Computed values

Sn2Cd3Hg3Se2Te6 (P1) by HSE06 => computed E_g^dir 1.148 eV